Computed values

Meep, on r2SCAN with the gap of HSE06 run on Ti4Li2O9 in P-3c1 finished: flat-lens zone efficiency at λ = 633 nm = 42.8 %
Meep, on r2SCAN with the gap of HSE06 run on TiK2O3 in Cmcm finished: flat-lens zone efficiency at λ = 633 nm = 16.7 %
Meep, on r2SCAN+rVV10 with the gap of HSE06 run on AlS in R3m finished: flat-lens zone efficiency at λ = 633 nm = 57.1 %
Meep, on r2SCAN+rVV10 with the gap of HSE06 run on ReAlGe in P4/nmm finished: flat-lens zone efficiency at λ = 633 nm = 16.4 %
Meep, on r2SCAN with the gap of HSE06 run on SnSe2 in Fdd2 finished: flat-lens zone efficiency at λ = 633 nm = 71 %
Meep, on r2SCAN+rVV10 with the gap of HSE06 run on Bi4Na2O7 in C2/c finished: flat-lens zone efficiency at λ = 633 nm = 34.5 %
Meep, on r2SCAN with the gap of HSE06 run on Ta4Au2O11 in Cc finished: flat-lens zone efficiency at λ = 633 nm = 54 %